We ran DFT-r2SCAN on an In atom (bonded to 6 O; 3.88 Å from the defect) at an O vacancy (charge +2; the missing O was bonded to 3 In; nearest metals In at 2.2 Å, In at 2.3 Å, In at 2.6 Å, Ga at 3.3 Å and Zn at 3.7 Å) in low-density amorphous InGaZnO₄ (4.75 g/cm³) (remark: not checked against measurements; a learned potential made the glass; includes a lasting rearrangement of the glass; without the cell's charged background, about 0.2 eV higher per unit of positive charge; with the core hole its sign may differ) and found that its In 1s binding energy shift without final-state effects, relative to the In average in the defect-free film is -0.26 eV and its initial-state chemical shift of the In 1s XPS binding energy from the same atom's defect-free value is 0.02 eV.